First-principles data

We ran r2SCAN+SOC on the (11-20) facet of Mg2LaZn2Sn2 [R-3m] (7.0 Å film) and found that its density of states within about 0.2 eV of the Fermi level is 0.357 states/eV per atom.
We ran GAM on the (11-20) surface of Bi [P63/mmc] (10.7 Å film) (remark: doubtful) and found that its density of states within about 0.2 eV of the Fermi level is 0.043 states/eV per atom.
When a slab cut parallel to the (110) plane of Pd2AgGa (about 8 Å thick, with Cd for the outermost Ag) is calculated with DFT-LDA, the density of states within about 0.2 eV of the Fermi level is 0.380 states/eV per atom.
When the (010) facet of TiAl2 [Pmmn] (3.7 Å film) is calculated with GGA-PBEsol, the density of states within about 0.2 eV of the Fermi level is 1.227 states/eV per atom.
When the (10-10) surface of Sc3As2S [P-3m1] (9.8 Å film) is calculated with r2SCAN meta-GGA, the density of states within about 0.2 eV of the Fermi level is 0.707 states/eV per atom.
We ran DFT-LDA on a (111) film of Ir3Rh (about 9 Å thick, with Zr for the outermost Rh) (remark: doubtful) and found that its density of states within about 0.2 eV of the Fermi level is 0.903 states/eV per atom.
When SrRh2O6 [P-31m] is calculated with r2SCAN+D3(BJ)-ATM, the density of states within about 0.2 eV of the Fermi level is 0.488 states/eV per atom, the spin polarisation near the Fermi level is -90.89 % and the largest spin moment on one atom is 0.918 μB.
We ran r2SCAN+SOC on the (10-11) facet of BaMg2Ag2Ga2 [R-3m] (11.6 Å film) (remark: doubtful) and found that its density of states within about 0.2 eV of the Fermi level is 0.411 states/eV per atom.
We ran DFT-LDA on the (110) facet of TaNbWMo [P4mm] (9.0 Å film) and found that its density of states within about 0.2 eV of the Fermi level is 0.912 states/eV per atom.
We ran vdW-DF2 on the (11-20) facet of Ti3NiS6 [R-3] (8.6 Å film) and found that its density of states within about 0.2 eV of the Fermi level is 0.424 states/eV per atom.
We ran rVV10 on a freestanding sheet of FeCoTe4 [P2/m] (1 layer) and found that its density of states within about 0.2 eV of the Fermi level is 0.802 states/eV per atom and its largest spin moment on one atom is 1.686 μB.
When the (100) facet of MnAuAg [I4mm] (5.0 Å film) is calculated with HSEsol, the density of states within about 0.2 eV of the Fermi level is 0.316 states/eV per atom, the spin polarisation near the Fermi level is -23.18 % and the largest spin moment on one atom is 4.586 μB.